{"compound": "monoclinic Zr2PtGe2", "space_group": "No. 12", "method": "PBEsol", "density of states within about 0.4 eV of the Fermi level [states/eV per atom]": 0.478, "shear modulus (Hill average) [GPa]": 67.47, "Young's modulus (Hill average) [GPa]": 177.3, "Poisson's ratio (Hill average)": 0.314, "longitudinal speed of sound in a polycrystal [km/s]": 5.043, "transverse speed of sound in a polycrystal [km/s]": 2.627}
{"compound": "orthorhombic LiFeO3", "space_group": "No. 52", "method": "r²SCAN", "remark": "not the ground state", "density of states within about 0.4 eV of the Fermi level [states/eV per atom]": 0.080, "spin polarisation near the Fermi level [%]": -87.86, "largest spin moment on one atom [μB]": 2.304}
{"compound": "monoclinic SnGe3", "space_group": "No. 8", "method": "OFR2", "density of states within about 0.4 eV of the Fermi level [states/eV per atom]": 0.070}
{"compound": "cubic ZrTiMoCu", "space_group": "No. 216", "system": "neutral copper on the zirconium site (CuZr), supercell of 32 atoms", "method": "r²SCAN", "density of states within about 0.4 eV of the Fermi level [states/eV per atom]": 0.743}